Task: estimate the r2SCAN result for V4Al2O9 (01-12) in No. 165.
Answer: IP 3.80 eV

Q: What does r2SCAN give for InCu5Gd in No. 166 (remark: the magnetic order is undecided)?
A: The net magnetic moment μ is 1.04 μB per atom.

Task: estimate the HSE06 result for Sn2Cu2Ir3Hf3Sc2Sb3 in No. 156.
Answer: theoretical band-gap energy 0.00 eV

Q: What does HSE06 give for SnCdAg2Se2S2 in No. 7?
A: The theoretical band-gap energy is 1.30 eV.

Q: What does r²SCANh give for HgCa8Ge15O40 in No. 6?
A: The formation enthalpy is -2.19 eV atom⁻¹.

Task: estimate the r2SCAN result for Cd10GdNaO8S4 in No. 1 (remark: the magnetic order is undecided).
Answer: largest site-resolved magnetic moment 6.82 μ_B

Task: estimate the r2SCAN result for HfPbO3 in No. 167.
Answer: formation enthalpy -2.75 eV atom⁻¹

Q: What does r2SCAN give for the (10-11) surface of MgIrB in P6222?
A: The surface energy γ is 1.81 J/m2.